formula & symmetry & case & functional & remark & result \\
\hline
MgZn4SeTe4 & R3m & - & GGA-PBEsol & without LO-TO splitting & highest phonon wavenumber at q = 0 (without LO–TO splitting) 293 cm^-1 \\
SrCO3 & R3m & ε_[0001] = +1.5%, uniaxial & GGA-PBEsol & - & theoretical energy band gap 4.3 eV \\
Rb2PdAsP & P2_1/m & +1.2% (001) biaxial strain & GGA-PBEsol & - & min. optical phonon freq. at Γ (imag. as negative) 42.24 cm^-1 \\
LaHI2 & P6_3/mmc & - & rVV10 & without LO-TO splitting & highest phonon wavenumber at q = 0 (without LO–TO splitting) 868 cm^-1 \\
Ni2Cu2Al & I4/mmm & +2% (001) biaxial strain & r²SCAN & - & unit cell dimension a 2.852 angstrom; lattice parameter c 14.01 angstrom; density 7.912 g/cm3; ⟨dNN⟩ 2.442 angstrom; shortest Al nearest-neighbour distance 2.446 angstrom; distance from aluminum to the furthest atom in its first coordination sphere 2.446 angstrom \\
SnGe3S8 & P1 & - & GGA-PBEsol & - & average ε∞ 6.995; n_avg (long-wavelength limit, mean over directions) 2.645 \\
Hf2Ta3Pt & R-3m & lattice fixed to that of Hf2V3Pt & r²SCAN & - & DOS near EF (about ±0.2 eV) 0.552 states/eV per atom \\
CuAgSe4O10 & P-1 & - & HSE06+D3(BJ) & doubtful & effective mass of electrons 1.96 mₑ \\
TeSe2 & C2/m & +2% uniaxial deformation along [001], cell otherwise fixed & HSE06+D3(BJ) & doubtful: it relaxed to a cell whose proportions differ from the given one's by over 8% & theoretical energy band gap 0.4 eV \\
CaReBr5Cl & P1 & lattice fixed to that of CaMnBr5Cl & r2SCAN+rVV10 & - & net spin moment 0.4 μB per atom \\
Mg6LaTi & P4/mmm & - & BLYP & not the ground state & heat of formation 0.0 eV/atom \\
MgBeSe2 & I-42d & - & PET-MAD-S 1.6+D3(BJ) (machine-learned potential) & - & average volume per atom 21 Å3/atom \\
MoZn3 & Pmm2 & - & PET-OMAD-S (machine-learned potential) & - & B0 136 GPa \\
CaAu2AgZn2 & P-3m1 & -2% biaxial strain in the (0001) plane & HSE06 & without LO-TO splitting & highest phonon wavenumber at q = 0 (without LO–TO splitting) 187 cm^-1 \\
C6Br4O6Ru2 & C2/m & at 1 GPa & rVV10 & - & min. optical phonon freq. at Γ (imag. as negative) 32.04 cm^-1 \\
CrAl2 & P6/mmm & - & MACE-MPA-0 (machine-learned potential) & - & heat of formation 0.0 eV/atom \\